r2SCAN meta-GGA run on Ag2ZnAl3 (P63/mmc) finished: plasma frequency = 6.35 eV, rms Fermi velocity = 8.42 ×10⁵ m/s, resistivity times mean free path = 11.2 ×10⁻¹⁶ Ω m², lowest plasma frequency = 5.41 eV, highest plasma frequency = 6.77 eV, resistivity times mean free path along best axis = 9.89 ×10⁻¹⁶ Ω m²
r2SCAN+rVV10 run on Cs3TlCa2Cl9 (P-3m1) finished: distance to the next valence band of its spin = 1.72 eV